Computed values

Calculations on a two-dimensional structure of GaInSe2 (in-plane strain: +4%, biaxial) with DFT (LDA) yield a strain energy Es of 24.83 meV per atom and a mean normal membrane stress (tension positive) of 2.850 N/m. Calculations on Al3In in I4/mmm (+1% biaxial strain in the (001) plane) with DFT (LDA) yield a DOS within ~0.2 eV of EF of 0.426 states/eV per atom and an average Fermi velocity of 13.80 10⁵ m/s. With WC, we obtain for CsPbBr2Cl in P4/mmm (-0.8% biaxial strain in the (100) plane) an atomic volume of 38.8 Å^3/atom. With MACE-MPA-0+D3(BJ) (machine-learned potential), we obtain for MoWSe4 in No. 51 (biaxially strained by -1% in the (100) plane) an atomic volume of 20.3 Å^3/atom.